Computed values

We ran DFT (r2SCAN) on a S_{Se} center (4-fold site) in Ba1 Cu1 Mg1 Se3 (Cmcm) (1/18 substitution) and found that its density of states within about 0.4 eV of the Fermi level is 0.641 states/eV per atom. When Sn substituting for In (site 1 of 3) in Sr5In3 (Fmmm) (1 in 12) is calculated with DFT (PBEsol), the substitution energy is -0.83 eV. When a neutral In_{i} center in Au6 In1 Mg1 (P-6m2) (vs. pure elements, 24 atoms/cell) is calculated with r2SCAN-L (remark: doubtful: it includes the strain energy of another functional's geometry), the formation energy is 2.37 eV. We ran DFT (PBEsol) on a neutral V_{Se} center (site 3 of 3) in a sheet of ordered ZrSe1.5Te0.5 (vs. pure elements, 24 atoms/cell) and found that its formation energy is 2.50 eV. When a (001) film of Tm (about 8 Å thick, with La for the outermost Tm) is calculated with PBEsol+SOC, the work function is 2.96 eV. We ran DFT (PBEsol) on the (100) face of Cd1 Hg2 S1 Te2 (Imm2) (4.5 Å slab) and found that its surface energy is 0.19 J/m2. We ran vdW-DF-C09 on the (001) face of Ga6 Ni5 (Immm) (5.9 Å slab) and found that its theoretical band gap is 0.00 eV. We ran DFT (r2SCAN) on Cu4In4TeSe3S4 (P1) and found that its bulk modulus is 62 GPa. When the (10-10) face of Al1 Pd3 Sc2 (P-3m1) (7.8 Å slab) is calculated with hybrid DFT (HSE06), the work function is 3.77 eV. We ran DFT-LDA on the (10-10) surface of Y3RuIn3Ge2 (P-62m) (12.5 Å film) and found that its work function is 3.46 eV. We ran DFT-LDA on cubic Laves phase NbCo2 and found that its density of states within about 0.4 eV of the Fermi level is 1.545 states/eV per atom. We ran GW (G0W0@r2SCAN) on InAlN2 (R3m) and found that its theoretical widest gap near the Fermi level is 1.436 eV and its theoretical gap between filled and empty levels is 1.436 eV. In experiments on Al0.5In0.5N (alloy, wurtzite, P63mc), the optical gap is 2.56 eV (film, sputtered on sapphire, degenerate n-type 10^20-10^21 cm-3, Burstein-Moss shifted).